DFT results

## Ca3Se4Zn in Pm-3m
DFT (r2SCAN) results
density: 4.220 g/cm³
nearest-neighbor distance averaged over all atoms: 2.911 angstrom
unit cell dimension a: 5.822 angstrom
mean Se-site bond distance (CN = 6): 2.911 angstrom

## C9Si3Sn4 in P3m1
DFT (PBEsol) results
density: 5.564 g/cm³
nearest-neighbor distance averaged over all atoms: 1.861 angstrom
unit cell dimension a: 2.932 angstrom
cell parameter along the c axis: 26.74 angstrom
mean C-site bond distance (CN = 4): 1.833 angstrom

## InNiSn in P3m1
DFT (PBEsol) results
density: 8.346 g/cm³
nearest-neighbor distance averaged over all atoms: 2.586 angstrom
unit cell dimension a: 3.308 angstrom
cell parameter along the c axis: 6.135 angstrom
mean Ni-site bond distance (CN = 6): 2.596 angstrom

## Ge2ZrHfO6 in P4/mmm
DFT (r2SCAN) results
density: 6.214 g/cm³
nearest-neighbor distance averaged over all atoms: 2.204 angstrom
unit cell dimension a: 4.087 angstrom
cell parameter along the c axis: 8.176 angstrom
mean Hf-site bond distance (CN = 6): 2.038 angstrom

## ordered Hf0.5Zr0.5MoN2 in C2
DFT (PBEsol) results
density: 10.13 g/cm³
nearest-neighbor distance averaged over all atoms: 2.165 angstrom
unit cell dimension a: 5.964 angstrom
b lattice parameter: 10.31 angstrom
cell parameter along the c axis: 6.273 angstrom
interaxial angle β in the conventional cell: 118.4 °

## 4H-zinc sulfide, started as P63mc (form 2)
DFT (PBE) results
density: 4.006 g/cm³
nearest-neighbor distance averaged over all atoms: 2.358 angstrom
unit cell dimension a: 3.848 angstrom
cell parameter along the c axis: 12.60 angstrom
minimum pair distance r_min around Zn sites: 2.357 angstrom
measured: a = 3.814, c = 12.46 Å (4H); ZnS (phase not stated): density 4.09 g/cm³ (300 K)

## Cl6CrMn in R3
rev-vdW-DF2 results
density: 3.017 g/cm³
nearest-neighbor distance averaged over all atoms: 2.342 angstrom
unit cell dimension a: 5.962 angstrom
cell parameter along the c axis: 17.14 angstrom
mean Mn-site bond distance (CN = 6): 2.370 angstrom

## hexagonal InNi2 in P63/mmc
DFT (PBE) results
density: 9.078 g/cm³
nearest-neighbor distance averaged over all atoms: 2.539 angstrom
unit cell dimension a: 4.320 angstrom
cell parameter along the c axis: 5.256 angstrom
average distance from the Ni site to the atoms in its nearest-neighbour shell: 2.750 angstrom
measured: a = 4.18, c = 5.13 Å (B82)